Relaxed structures from a DFT study of SiH2CH3 adsorbed on Si-terminated MnP-type RhSi(011) (axes b < a < c) precovered with 10.1 F per nm²

They can include metastable forms and reference structures, such as a clean host or a free molecule. Learned potentials proposed many of the starting structures, and made any amorphous part.

A slab (CF16H5Rh48Si49), relaxed in rev-vdW-DF2 with the first 48 atoms held:
119
Lattice="13.2151 0 0 -5.5688 11.9845 0 0 0 22.5" pbc="T T F"
Si 12.645 1.027 6
Si 5.431 1.414 6
Si 7.949 4.023 6
Si 0.735 4.41 6
Si 3.253 7.019 6
Si 9.255 7.406 6
Si -1.443 10.016 6
Si 4.559 10.403 6
Rh 10.353 0.718 6.726
Rh 1.421 2.201 6.726
Rh 5.657 3.714 6.726
Rh 9.94 5.197 6.726
Rh 0.961 6.71 6.726
Rh 5.244 8.194 6.726
Rh -3.735 9.707 6.726
Rh 0.548 11.19 6.726
Rh 3.475 0.243 6.992
Rh 7.711 1.756 6.992
Rh -1.221 3.239 6.992
Rh 3.015 4.752 6.992
Rh 7.298 6.235 6.992
Rh -1.681 7.748 6.992
Rh 2.602 9.231 6.992
Rh 6.838 10.744 6.992
Si 3.701 2.543 7.718
Si 9.702 2.93 7.718
Si -0.995 5.539 7.718
Si 5.006 5.926 7.718
Si 7.524 8.535 7.718
Si 0.31 8.922 7.718
Si 2.828 11.531 7.718
Si -4.386 11.918 7.718
Si 0.161 2.173 8.795
Si 6.162 2.559 8.795
Si 8.68 5.169 8.795
Si 1.466 5.556 8.795
Si 3.984 8.165 8.795
Si -3.23 8.552 8.795
Si -0.712 11.161 8.795
Si 5.289 11.548 8.795
Rh 6.848 0.35 9.521
Rh 11.084 1.863 9.521
Rh 2.152 3.346 9.521
Rh 6.388 4.859 9.521
Rh -2.544 6.343 9.521
Rh 1.692 7.856 9.521
Rh 5.975 9.339 9.521
Rh -3.004 10.852 9.521
Rh 4.232 1.383 9.736
Rh 8.044 7.377 9.713
Rh -0.967 8.894 9.714
Rh 8.449 2.963 9.787
Rh -0.474 4.371 9.755
Rh 3.746 5.934 9.797
Rh 3.358 10.386 9.786
Rh 7.588 11.929 9.789
Si 1.065 10.058 10.439
Si 9.103 0.739 10.496
Si 1.972 1.091 10.513
Si 4.412 3.709 10.475
Si 10.476 4.094 10.492
Si -0.257 6.695 10.489
Si 5.746 7.09 10.482
Si 8.252 9.678 10.549
Si 11.689 0.761 11.628
Si 0.867 3.414 11.637
Si 9.401 6.38 11.604
Si -2.44 9.741 11.618
Si 5.575 0.458 11.688
Si 6.914 3.742 11.652
Si 2.215 6.692 11.651
Si 4.774 9.384 11.66
Rh 3.237 0.014 12.197
Rh 7.629 1.454 12.208
Rh 11.748 3.031 12.178
Rh 7.062 6.171 12.187
Rh -1.777 7.495 12.177
Rh 6.763 10.471 12.246
Rh 2.913 4.456 12.274
Rh 2.426 9.04 12.324
Rh 0.705 1.183 12.416
Rh 4.993 2.694 12.426
Rh 9.135 4.156 12.357
Rh -0.173 10.116 12.363
Rh 0.308 5.743 12.498
Rh 8.848 8.631 12.539
Rh 4.131 11.593 12.451
Rh 4.473 7.116 12.6
Si 1.817 11.221 13.25
Si 5.215 4.939 13.307
Si 6.586 8.27 13.329
Si 0.331 7.991 13.355
Si -3.715 10.699 13.708
F -1.332 4.908 13.827
Si 9.948 1.034 14.285
F 11.216 2.09 14.301
Si 2.585 3.346 14.303
Si -2.461 6.301 14.261
H 4.299 6.931 14.277
F 1.269 2.348 14.427
F 9.606 5.063 14.372
Si 3.016 8.024 14.441
F -4.956 11.433 14.501
F 8.743 2.081 14.602
F 9.571 7.453 14.61
F 3.736 2.271 14.725
F 1.599 11.422 14.839
F 5.489 4.789 14.892
H 2.11 6.936 14.922
F 0.154 8.345 14.926
F 6.462 8.386 14.933
F -2.804 10.235 14.95
F 10.166 0.229 15.644
F 2.412 4.284 15.583
H 4.313 9.819 15.613
F -1.717 6.414 15.669
C 3.559 9.071 15.881
H 2.679 9.58 16.3
H 3.978 8.402 16.649

A slab (CF16H5Rh48Si49), relaxed in rev-vdW-DF2 with the first 48 atoms held:
119
Lattice="13.2151 0 0 -5.5688 11.9845 0 0 0 22.5" pbc="T T F"
Si 12.645 1.027 6
Si 5.431 1.414 6
Si 7.949 4.023 6
Si 0.735 4.41 6
Si 3.253 7.019 6
Si 9.255 7.406 6
Si -1.443 10.016 6
Si 4.559 10.403 6
Rh 10.353 0.718 6.726
Rh 1.421 2.201 6.726
Rh 5.657 3.714 6.726
Rh 9.94 5.197 6.726
Rh 0.961 6.71 6.726
Rh 5.244 8.194 6.726
Rh -3.735 9.707 6.726
Rh 0.548 11.19 6.726
Rh 3.475 0.243 6.992
Rh 7.711 1.756 6.992
Rh -1.221 3.239 6.992
Rh 3.015 4.752 6.992
Rh 7.298 6.235 6.992
Rh -1.681 7.748 6.992
Rh 2.602 9.231 6.992
Rh 6.838 10.744 6.992
Si 3.701 2.543 7.718
Si 9.702 2.93 7.718
Si -0.995 5.539 7.718
Si 5.006 5.926 7.718
Si 7.524 8.535 7.718
Si 0.31 8.922 7.718
Si 2.828 11.531 7.718
Si -4.386 11.918 7.718
Si 0.161 2.173 8.795
Si 6.162 2.559 8.795
Si 8.68 5.169 8.795
Si 1.466 5.556 8.795
Si 3.984 8.165 8.795
Si -3.23 8.552 8.795
Si -0.712 11.161 8.795
Si 5.289 11.548 8.795
Rh 6.848 0.35 9.521
Rh 11.084 1.863 9.521
Rh 2.152 3.346 9.521
Rh 6.388 4.859 9.521
Rh -2.544 6.343 9.521
Rh 1.692 7.856 9.521
Rh 5.975 9.339 9.521
Rh -3.004 10.852 9.521
Rh 8.058 7.384 9.649
Rh -0.475 4.364 9.709
Rh -0.982 8.886 9.682
Rh 4.221 1.391 9.752
Rh 8.44 2.92 9.761
Rh 3.748 5.93 9.807
Rh 3.347 10.378 9.756
Rh 7.582 11.934 9.753
Si 5.787 7.077 10.439
Si 8.241 9.671 10.444
Si 1.052 10.064 10.421
Si 9.148 0.731 10.515
Si 1.938 1.105 10.524
Si 4.437 3.699 10.525
Si 10.427 4.183 10.519
Si -0.297 6.676 10.456
Si 4.729 9.367 11.633
Si -2.428 9.746 11.613
Si 5.576 0.481 11.677
Si 11.59 0.762 11.712
Si 0.925 3.403 11.676
Si 7.022 3.768 11.659
Si 2.19 6.644 11.659
Rh 3.303 0.029 12.132
Rh -1.401 3.029 12.108
Rh -1.848 7.522 12.114
Rh 7.164 6.143 12.163
Rh 6.789 10.485 12.152
Rh 7.624 1.459 12.259
Rh 2.963 4.454 12.305
Rh 2.392 8.977 12.277
Rh -0.16 10.107 12.347
Rh 0.614 1.034 12.437
Rh 0.238 5.655 12.423
Rh 4.111 11.482 12.407
Rh 5.087 2.754 12.503
Rh 9.249 4.137 12.452
Rh 4.486 7.085 12.526
Rh 8.854 8.699 12.463
Si 9.443 6.395 13.084
Si 6.594 8.244 13.228
Si 1.813 11.207 13.228
Si 5.329 4.995 13.321
Si 0.25 7.902 13.276
Si -4.528 10.833 13.666
H 4.338 6.991 14.209
F -2.983 11.264 14.191
Si 2.772 3.203 14.282
F 1.542 2.096 14.352
Si -1.313 3.371 14.41
Si 3.106 8.142 14.41
Si 7.822 2.039 14.519
F 3.973 2.17 14.681
F 8.048 3.628 14.727
F 9.467 6.575 14.692
F -0.146 4.451 14.774
F 6.517 8.307 14.835
F 1.632 11.166 14.835
F 5.517 4.931 14.92
F 0.028 8.105 14.864
F 10.619 4.027 15.109
H 2.235 7.127 15.071
F 8.019 10.801 15.125
F 9.119 1.364 15.181
F 12.215 2.071 15.286
H 4.47 10.075 15.269
F 6.593 1.735 15.483
F 2.571 4.077 15.598
C 3.838 9.282 15.694
H 3.015 9.75 16.253
H 4.448 8.685 16.388

A slab (F16Rh48Si48), relaxed in rev-vdW-DF2 with the first 48 atoms held:
112
Lattice="13.2151 0 0 -5.5688 11.9845 0 0 0 22.5" pbc="T T F"
Si 12.645 1.027 6
Si 5.431 1.414 6
Si 7.949 4.023 6
Si 0.735 4.41 6
Si 3.253 7.019 6
Si 9.255 7.406 6
Si -1.443 10.016 6
Si 4.559 10.403 6
Rh 10.353 0.718 6.726
Rh 1.421 2.201 6.726
Rh 5.657 3.714 6.726
Rh 9.94 5.197 6.726
Rh 0.961 6.71 6.726
Rh 5.244 8.194 6.726
Rh -3.735 9.707 6.726
Rh 0.548 11.19 6.726
Rh 3.475 0.243 6.992
Rh 7.711 1.756 6.992
Rh -1.221 3.239 6.992
Rh 3.015 4.752 6.992
Rh 7.298 6.235 6.992
Rh -1.681 7.748 6.992
Rh 2.602 9.231 6.992
Rh 6.838 10.744 6.992
Si 3.701 2.543 7.718
Si 9.702 2.93 7.718
Si -0.995 5.539 7.718
Si 5.006 5.926 7.718
Si 7.524 8.535 7.718
Si 0.31 8.922 7.718
Si 2.828 11.531 7.718
Si -4.386 11.918 7.718
Si 0.161 2.173 8.795
Si 6.162 2.559 8.795
Si 8.68 5.169 8.795
Si 1.466 5.556 8.795
Si 3.984 8.165 8.795
Si -3.23 8.552 8.795
Si -0.712 11.161 8.795
Si 5.289 11.548 8.795
Rh 6.848 0.35 9.521
Rh 11.084 1.863 9.521
Rh 2.152 3.346 9.521
Rh 6.388 4.859 9.521
Rh -2.544 6.343 9.521
Rh 1.692 7.856 9.521
Rh 5.975 9.339 9.521
Rh -3.004 10.852 9.521
Rh 4.234 1.382 9.741
Rh 3.727 5.909 9.745
Rh 8.048 7.375 9.714
Rh -0.968 8.897 9.718
Rh 3.373 10.401 9.737
Rh 8.453 2.966 9.795
Rh -0.473 4.378 9.758
Rh 7.589 11.931 9.788
Si 1.061 10.062 10.442
Si 9.101 0.74 10.502
Si 1.974 1.092 10.514
Si 4.421 3.707 10.467
Si 10.475 4.1 10.496
Si -0.262 6.704 10.492
Si 5.752 7.066 10.456
Si 8.255 9.673 10.558
Si 11.682 0.761 11.631
Si 0.863 3.407 11.631
Si 9.425 6.398 11.622
Si -2.45 9.73 11.628
Si 5.561 0.442 11.713
Si 6.926 3.741 11.664
Si 2.203 6.735 11.683
Si 4.764 9.393 11.686
Rh 2.411 9.114 12.149
Rh 3.225 0.004 12.201
Rh 7.616 1.433 12.214
Rh 11.743 3.034 12.179
Rh 2.932 4.487 12.242
Rh 7.069 6.167 12.186
Rh -1.746 7.506 12.215
Rh 6.76 10.469 12.24
Rh 0.702 1.189 12.414
Rh 5.003 2.705 12.428
Rh 9.145 4.168 12.368
Rh 4.466 7.119 12.399
Rh -0.188 10.098 12.392
Rh 0.309 5.712 12.474
Rh 4.124 11.591 12.452
Rh 8.829 8.628 12.56
Si 5.17 4.987 13.271
Si 0.48 7.975 13.317
Si 6.513 8.251 13.316
Si 1.824 11.179 13.269
Si -3.719 10.693 13.72
F -1.301 4.901 13.853
Si 9.945 1.013 14.301
F 11.21 2.069 14.313
Si 2.58 3.408 14.291
Si -2.424 6.299 14.276
F 1.299 2.362 14.396
F 9.64 5.061 14.386
F -4.978 11.451 14.466
F 8.735 2.059 14.6
F 9.594 7.446 14.611
F 3.756 2.38 14.752
F 5.369 4.936 14.868
F 0.74 7.962 14.899
F 6.288 8.382 14.901
F 1.646 11.36 14.86
F -2.842 10.239 14.986
F 2.328 4.37 15.533
F 10.155 0.183 15.639
F -1.67 6.45 15.672
